First-principles data

When HfSe<sub>2</sub>I<sub>2</sub> in P-1 is calculated with rev-vdW-DF2, the ΔH<sub>f</sub> is -1.03 eV per atom.

When Sc2Ir2Zn in Immm is calculated with SCAN (remark: doubtful: it includes the strain energy of another functional's geometry), the ΔH<sub>f</sub> is -0.93 eV per atom.

We ran MACE-MPA-0 (machine-learned potential) on Y<sub>4</sub>Co<sub>3</sub>Pt in P4/mmm and found that its ΔH<sub>f</sub> is -0.38 eV per atom.

When ZrTi<sub>3</sub>Si<sub>2</sub> in Fmm2 is calculated with r²SCAN, the ΔH<sub>f</sub> is -0.71 eV per atom.

We ran MACE-MPA-0 (machine-learned potential) on Y<sub>4</sub>SnPTe<sub>2</sub> in Imma (C2/m order with 62% unlike pairs) and found that its ΔH<sub>f</sub> is -1.25 eV per atom.

We ran MACE-MPA-0 (machine-learned potential) on BaSrCo<sub>4</sub>C<sub>4</sub> in I422 and found that its ΔH<sub>f</sub> is 0.12 eV per atom.

We ran r2SCAN+rVV10 on Ag<sub>9</sub>Al<sub>5</sub>Ga in R3 and found that its ΔH<sub>f</sub> is 0.03 eV per atom.

We ran HSE06 on V<sub>2</sub>Re<sub>2</sub>STe<sub>7</sub> in P3m1 (remark: doubtful: it includes the strain energy of another functional's geometry) and found that its ΔH<sub>f</sub> is -0.24 eV per atom.

We ran PBEsol on RbAlS<sub>2</sub> in P4<sub>2</sub>/m and found that its ΔH<sub>f</sub> is -1.28 eV per atom.

When Hf<sub>2</sub>ZnC in Cmcm is calculated with SOGGA (remark: doubtful: it includes the strain energy of another functional's geometry), the ΔH<sub>f</sub> is -0.66 eV per atom.

When Li<sub>2</sub>O in I4<sub>1</sub>/amd is calculated with PBEsol, the ΔH<sub>f</sub> is -1.57 eV per atom. Experiment gives Li2O (fluorite type, Fm-3m) a formation enthalpy of -142.4 kcal/mol (298 K).

When C<sub>14</sub>H<sub>12</sub>N<sub>2</sub>S<sub>4</sub> in P-1 is calculated with rVV10, the ΔH<sub>f</sub> is -0.05 eV per atom.